{"formula": "ordered Ge0.5Si2.5N4", "sg": "Pm, #6", "xc": "DFT-r2SCAN", "theoretical band gap [eV]": 4.66}